{"formula": "tetragonal AuPd4Ba2Ge3", "sg": "P-4m2", "xc": "DFT (r2SCAN)", "average Bader volume of Ba [Å³]": 24.3, "average Bader volume of Pd [Å³]": 21.2, "average Bader volume of Au [Å³]": 23.0, "average Bader volume of Ge [Å³]": 19.2}